Calculated properties

amorphous InGaZnO4 of low density (5.24 g/cm³), Ga atom (bonded to 4 O at 1.82 to 1.92 Å), defect-free, quenched sample 7 | HSE06 on r2SCAN geometries (remark: such values missed their lab check; a learned potential made the glass) | ⁷¹Ga C_Q 15.4 MHz